DFT results

According to PBE+SOC, InGaTe2 (P4/mmm) (remark: doubtful) has a density of states N(E) averaged over approximately EF ± 0.2 eV of 0.447 states/eV per atom and a mean Fermi velocity ⟨vF⟩ of 7.830 10⁵ m/s.
At the GFN1-xTB (tight binding) level, anatase TiO2 (I41/amd) (+2% biaxial strain in the (001) plane) (remark: doubtful) shows an electron effective mass of 1.14 mₑ. Experimentally, unstrained TiO2 (anatase, I41/amd) has an electron mass of 1 m_e (smallest effective mass, slightly oxygen-deficient).
At the DFT (PBEsol) level, D022 niobium trialuminide shows a V/N of 15.7 Å^3/atom.
According to DFT (PBEsol), rocksalt caesium fluoride (Fm-3m, No. 225) has a lattice parameter along the a axis of 5.957 angstrom, a calculated density of 4.773 g/cc and an average nearest-neighbour interatomic distance of 2.979 angstrom. As measured, CsF (Fm-3m) has a = 6.01 Å (rock-salt, 298 K) and a density of 4.64 g/cm³ (single crystal).